DFT results

[r²SCAN] tetragonal HoThAsS (P4/mmm) (remark: 4f moments left out): net magnetic moment = 0.0 μB per atom
[r²SCAN] hexagonal LiMg2Rh (P63/mmc): net magnetic moment = 0.0 μB per atom
[r²SCAN] α-PbBiVO5: net magnetic moment = 0.0 μB per atom
[r2SCAN+D4] HgI2 (Pa-3): net magnetic moment = 0.0 μB per atom
[r²SCAN] BaRuOsO6 (P2/m): net magnetic moment = 0.4 μB per atom
[GGA-PBE] orthorhombic TaNiP (Pnma): net magnetic moment = 0.0 μB per atom
[GGA-PBE] tetragonal Dy2Rh2Sn (P4/mbm) (remark: 4f moments left out): net magnetic moment = 0.0 μB per atom
[r2SCAN+U] cubic Rb2LiFeF6 (Fm-3m): net magnetic moment = 0.0 μB per atom
[r²SCAN] pyrochlore Ca2Os2O7: net magnetic moment = 0.0 μB per atom
[r²SCAN] monoclinic NaAcO2 (C2/c): net magnetic moment = 0.0 μB per atom
[r²SCAN] hexagonal Gd6CoTe2 (P-62m): net magnetic moment = 5.2 μB per atom
[r²SCAN] monoclinic CoTa6C3S6 (C2/m): net magnetic moment = 0.0 μB per atom